Calculated properties

Q: What does PBEsol+U give for a Hg dopant on a Ga site (site 2 of 2) in Ga$_2$Al$_3$BN$_6$ (R3) (1 out of 8)?
A: The total magnetic moment per cell is 0.999 μB and the largest atomic spin magnetic moment is 0.118 μB.

Q: What does PBEsol+D3(BJ) give for a Se dopant on a Ga site in wurtzite gallium phosphide (1 out of 24)?
A: The total magnetic moment per cell is 1 μB and the largest atomic spin magnetic moment is 0.125 μB.

Q: What does GGA-PBEsol give for a Cu dopant on a vanadium site in Sr$_3$V$_2$O$_8$ (strontium orthovanadate) (R$\bar{3}$m) (1 out of 4) (remark: doubtful: the moment doesn't fit the electron count, so bands are partly filled on this k-mesh)?
A: The total magnetic moment per cell is 1.875 μB and the largest atomic spin magnetic moment is 0.600 μB.

Task: estimate the HISS result for Ta substituting for V in VMo2CrN4 (P3m1) (1 in 4).
Answer: total magnetic moment per cell 5.694 μB and largest atomic spin magnetic moment 2.451 μB

Task: estimate the GGA-PBEsol result for a Ni dopant on a Zn site in ZnSe (zinc selenide) (6.25% Ni-doped).
Answer: total magnetic moment per cell 2 μB and largest atomic spin magnetic moment 1.124 μB

Task: estimate the mBEEF result for a neutral vacant Al site in Ga$_6$Al$_2$As$_7$Sb (Pmm2) (32-atom simulation cell) (remark: doubtful: the moment doesn't fit the electron count, so bands are partly filled on this k-mesh).
Answer: total magnetic moment per cell 1.889 μB and largest atomic spin magnetic moment 0.188 μB

Task: estimate the GGA-PBEsol result for a neutral H vacancy in K4H3F (Pm-3m) (32-atom cell).
Answer: total magnetic moment per cell 1 μB and largest atomic spin magnetic moment 0.011 μB

Task: estimate the LDA result for a Sb dopant on a Si site in SrSiO$_3$ (strontium metasilicate) (Pna2$_1$) (1 out of 8).
Answer: total magnetic moment per cell 1.003 μB and largest atomic spin magnetic moment 0.232 μB

Q: What does r²SCAN give for a N dopant on an O site in MgCdZn$_2$O$_4$ (I$\bar{4}$) (1 out of 16)?
A: The total magnetic moment per cell is 1 μB and the largest atomic spin magnetic moment is 0.585 μB.

Q: What does r2SCAN+D3(BJ)-ATM give for a neutral native In interstitial in RbLi2InCl6 (R-3) (30-atom cell)?
A: The total magnetic moment per cell is 1 μB and the largest atomic spin magnetic moment is 0.366 μB.

Q: What does GGA-PBEsol give for a Nb dopant on a Sc site (site 1 of 2) in Sc$_2$S$_3$ (scandium(III) sulfide) (Fddd) (1 out of 16) (remark: doubtful)?
A: The total magnetic moment per cell is 0.321 μB and the largest atomic spin magnetic moment is 0.139 μB.

Q: What does r²SCAN give for a Re dopant on a Hg site in wurtz-stannite Cu$_2$HgSiS$_4$ (1 out of 4)?
A: The total magnetic moment per cell is 1 μB and the largest atomic spin magnetic moment is 0.384 μB.

Q: What does LDA give for a Re dopant on a Li site (3-fold site) in anticotunnite lithium oxide (12.5% Re-doped)?
A: The total magnetic moment per cell is 0.086 μB and the largest atomic spin magnetic moment is 0.048 μB.

Q: What does r²SCAN give for a Fe dopant on a Zn site in wurtzite zinc telluride (25% Fe-doped)?
A: The total magnetic moment per cell is 4 μB and the largest atomic spin magnetic moment is 3.502 μB.

Task: estimate the HLE17 result for a P dopant on an O site (1-fold site) in α-vanadium pentoxide (1 out of 20).
Answer: total magnetic moment per cell 4.998 μB and largest atomic spin magnetic moment 1.664 μB

Task: estimate the TASK result for a Na dopant on a Ba site (site 1 of 2) in hexagonal barium titanate (P6$_3$/mmc) (1 out of 6).
Answer: total magnetic moment per cell 1 μB and largest atomic spin magnetic moment 0.205 μB

Q: What does LDA give for a neutral vacant As site (next to 3 Al and 1 Ga) in GaAl$_3$PAs$_3$ (P3m1) (32-atom simulation cell) (remark: doubtful: the moment doesn't fit the electron count, so bands are partly filled on this k-mesh)?
A: The total magnetic moment per cell is 0.660 μB and the largest atomic spin magnetic moment is 0.114 μB.

Task: estimate the GGA-PBEsol result for a Bi dopant on a Pt site in pyrite platinum pernitride (1 out of 8) (remark: doubtful).
Answer: total magnetic moment per cell 0.295 μB and largest atomic spin magnetic moment 0.024 μB

Task: estimate the HSE result for a vanadium dopant on a Co site in D019 WCo$_3$ (P6$_3$/mmc) (1 out of 18) (remark: doubtful).
Answer: total magnetic moment per cell 16.91 μB

Q: What does PBEsol+D3(BJ) give for a neutral In vacancy in InGaAl2O6 (R-3) (40-atom cell)?
A: The total magnetic moment per cell is 3 μB and the largest atomic spin magnetic moment is 0.266 μB.

Q: What does r²SCAN give for an Al dopant on a Pb site (site 1 of 2) in Pb$_2$VO$_2$F$_5$ (P$\bar{1}$) (1 out of 8)?
A: The total magnetic moment per cell is 1 μB and the largest atomic spin magnetic moment is 0.794 μB.

Q: What does vdW-DF-cx give for the neutral Li interstitial in Se (selenium) (P2$_1$2$_1$2$_1$) (32-atom simulation cell)?
A: The total magnetic moment per cell is 0.999 μB and the largest atomic spin magnetic moment is 0.212 μB.

Task: estimate the r²SCAN result for Ag substituting for Na in juangodoyite Na2CuC2O6 (P21/c) (1 in 8).
Answer: total magnetic moment per cell 4 μB and largest atomic spin magnetic moment 0.638 μB

Task: estimate the r²SCAN result for a P dopant on an O site (site 2 of 3) in Ba$_2$WO$_3$F$_4$ (Cc) (1 out of 12).
Answer: total magnetic moment per cell 1 μB and largest atomic spin magnetic moment 0.444 μB

Q: What does AM05 give for the neutral F interstitial in double perovskite Ca$_2$OsInO$_6$ (40-atom simulation cell) (remark: not the ground state)?
A: The total magnetic moment per cell is 11 μB and the largest atomic spin magnetic moment is 1.755 μB.

Q: What does TM give for a W dopant on a Lu site in zircon-type lutetium orthovanadate (I4$_1$/amd) (1 out of 6)?
A: The total magnetic moment per cell is 3.001 μB and the largest atomic spin magnetic moment is 1.217 μB.

Q: What does AM05 give for Te substituting for B in AgBC4N4 (P-43m) (1 in 4)?
A: The total magnetic moment per cell is 1 μB and the largest atomic spin magnetic moment is 0.405 μB.

Q: What does GGA-PBEsol give for Ge substituting for Cu in 3R beta-CuCNS (R3m) (1 in 16)?
A: The total magnetic moment per cell is 1 μB and the largest atomic spin magnetic moment is 0.095 μB.

Q: What does GGA-PBEsol give for a neutral vacant Pt site in a sheet of MnPt$_2$Se$_6$ (27-atom simulation cell)?
A: The total magnetic moment per cell is 9 μB and the largest atomic spin magnetic moment is 3.005 μB.

Q: What does WC give for neutral Zn on the Sb site in CsTlZn$_2$Sb$_2$ (P$\bar{3}$m1) (24-atom simulation cell) (remark: doubtful: the moment doesn't fit the electron count, so bands are partly filled on this k-mesh)?
A: The total magnetic moment per cell is 0.842 μB and the largest atomic spin magnetic moment is 0.065 μB.

Task: estimate the GGA-PBEsol result for the neutral Li interstitial in Mg$_3$VO$_4$ (P2/c) (32-atom simulation cell) (remark: doubtful).
Answer: total magnetic moment per cell 0.096 μB and largest atomic spin magnetic moment 2.115 μB

Task: estimate the GGA-PBEsol result for N substituting for O (next to 3 Al and 1 Mg) in Mg2GaAl3O8 (R3m) (1 in 32).
Answer: total magnetic moment per cell 1 μB and largest atomic spin magnetic moment 0.534 μB